Formula  Space group  System  Theory  Remark  Result
GaAs(110) with one OH on each top Ga and one H on each top As  -  etch step *Ga + *OH + HCl(g) → *Ga-Cl + H2O(g) (HCl turning OH into H2O), 1.35 nm² cell  r²SCAN+rVV10  the surface is metastable, as it has a lower form  r(Ga–Cl) for the newly formed bond, product 2.20 Å
the reaction Ru(CH2CHCH2)2(cod)* → Ru(CH2CHCH2)(CH2CHCH)(cod)* + H* on Ru(0001) precovered with 1.9 CH2CHCH2 per nm²  -  1.59 nm² cell, cod: 1,5-cyclooctadiene  harmonic transition-state theory on r²SCAN+rVV10//rev-vdW-DF2  the same calculation in rev-vdW-DF2 missed its lab check on clean surfaces' barriers; any barrier to entering the layer is left out; may be too fast, as any rise to the separated fragments isn't counted  log10 of the reactive sticking probability at 300 °C, assuming no blocking by the layer 0.0
VN  No. 187  Ti replacing vanadium (Ti_{V}), rich limits set by the pure elements or spontaneous vacancies, ignoring other compounds  RPBE on r²SCAN geometries  not checked against measurements  Ti impurity formation energy in the V-rich limit, referenced to bulk Ti -0.24 eV; Ti impurity formation energy in the N-rich limit, referenced to bulk Ti -2.19 eV
cubic BN  -  H in an interstitial position next to Be replacing B (H_{i}–Be_{B}), charge -1, spin 1/2, about C3v symmetry, nucleus: N with 3 B at 1.52 Å and 1 Be at 1.64 Å, 3.13 Å from the atom with the most spin  hybrid DFT (HSE06)  this charge is never the stable one  principal component of A(¹⁴N) with the smallest absolute value 8.04 MHz; intermediate-magnitude principal value of the ¹⁴N hyperfine tensor 8.04 MHz; principal ¹⁴N hyperfine coupling constant of largest magnitude 9.89 MHz; core spin-polarisation contribution to the ¹⁴N Fermi contact term -0.34 MHz
gallium zinc oxide (amorphous, 1 Ga per 2 Zn)  -  Ga atom (bonded to 4 O; 3.99 Å from the defect) at interstitial H (charge -1; as H on metal; nearest metals Zn at 1.6 Å, Zn at 1.7 Å, Ga at 2.7 Å, Zn at 3.0 Å and Ga at 3.5 Å)  DFT (r2SCAN)  not checked against measurements; a learned potential made the glass; usually not the lowest form at this charge; includes a lasting rearrangement of the glass; without the cell's charged background, about 0.2 eV higher per unit of positive charge; with the core hole its sign may differ  initial-state Ga 1s binding energy relative to the average for gallium in the defect-free film 0.02 eV; change in the atom's initial-state Ga 1s binding energy on introducing the defect 0.03 eV
indium gallium oxide (amorphous, 3 In per 1 Ga)  -  In atom (bonded to 6 O at 2.05 to 2.62 Å), defect-free, quenched sample 5  LAK on r²SCAN geometries  such values missed their lab check, which had only other elements; a learned potential made the glass; the sign means little, as η is near 1  ¹¹⁵In C_Q 282 MHz
H-covered Ge(111)  -  reaction GeH4(g) + H* → GeH3* + H2(g) (exchange with a surface group; the molecule's Ge atom gives one of its own H atoms to the leaving group, and takes the surface's) at a surface Ge atom, 1.25 nm² cell  r²SCAN+rVV10  not checked against measurements  adsorption energy before reaction (negative if bound) -0.12 eV; reaction energy from separated reactants to separated products -0.43 eV; energy change from separated reactants to products still adsorbed on the surface -0.45 eV; desorption energy of the volatile product 0.02 eV
H-covered Si(110) with one adatom bound to each topmost Si  -  etch step (*Si)(*SiH)2Si• + Cl2(g) → (*Si)(*SiH)2SiCl + Cl(g) (the dangling bond taking Cl from Cl2), 1.25 nm² cell  HSE06-D3(BJ)//r²SCAN+rVV10  not checked against measurements; other bonds change too  E_des of the gaseous product 1.70 eV